Simulation summary

compound & symmetry & theory & result \\
\hline
Y-Fe-Cd compound Y$_{10}$FeCd$_3$ & P6$_3$/mmc, #194 & r2SCAN meta-GGA & states at the Fermi level per eV per atom of its element (Y 4d) 0.82; states at the Fermi level per eV per atom of its element (Fe 3d) 0.63; states at the Fermi level per eV per atom of its element (Cd 4d) 0.010 \\
K$_4$CuSi$_2$O$_7$ & P$\bar{1}$, #2 & r2SCAN+U & electrons per atom (filled shells, O 2p) 5.2; band centre from the valence band top (filled shells, O 2p) -2.68 eV \\